Calculated properties

skutterudite Co₂Ge₃S₃, (101̄1) face, Ge₂S₂ termination above GeS₂ by r²SCAN → vacuum work function 4.97 eV
Pt₃Ge [No. 140], (110) face, Pt termination above 2 Pt by r²SCAN → vacuum work function 5.46 eV
Sr6FeIr2O12 [C2/m], (100) surface, ending in half a plane of Fe over Sr by r²SCAN → vacuum work function 3.17 eV
MnNb4S8 [P63/mmc], (0001) surface, ending in half a plane of Mn over 4 S by r²SCAN → vacuum work function 4.46 eV
Pd5InSe [P4/mmm], (100) surface, ending in Pd2In over Pd3Se by r²SCAN → vacuum work function 4.22 eV
W₂Ga₅ [No. 127], (201) face, WGa termination above Ga by r²SCAN → vacuum work function 4.41 eV
Sc₆Ni₅ [No. 71], (100) face, Sc₆Ni₅ termination above Sc₆Ni₅ by r²SCAN → vacuum work function 3.55 eV
CaCu5-type YCu₅ [No. 191], (101̄0) face, YCu termination above Cu by r²SCAN → vacuum work function 3.31 eV
Mg₅AgIn₄ [No. 123], (100) face, 5 Mg termination above AgIn₄ by r²SCAN → vacuum work function 3.52 eV
Sr₅AgGa₂ [No. 140], (101) face, Sr termination above Ag by r²SCAN → vacuum work function 2.52 eV
Y4Ni3Pt [Pm], (100) surface, ending in YNi over YNi and Ni by r²SCAN → vacuum work function 2.99 eV
BaPd₂SnBi [No. 11], (001) face, Ba termination above Sn by r2SCAN+rVV10 → vacuum work function 1.85 eV
La3TlC [Pm-3m], (111) surface, ending in C over La3Tl by r²SCAN → vacuum work function 2.78 eV
HfZr₂Si₂ [No. 127], (100) face, Hf termination above Si by r²SCAN → vacuum work function 3.38 eV
MgHfRhIn [P4mm], (001) surface, ending in In over Hf by r²SCAN → vacuum work function 3.77 eV
Zr₃AlC [No. 63], (010) face, 2 Zr termination above Zr by r²SCAN → vacuum work function 3.53 eV